{"formula": "Nb-Fe-Be compound NbFeBe₄", "sg": "F-43m", "case": "(211) surface", "xc": "r2SCAN", "surface energy per unit area [J/m2]": 2.60}
{"formula": "V-Pd-Au compound VPdAu", "sg": "C2", "xc": "r2SCAN", "net magnetic moment μ [μB/atom]": 0.00}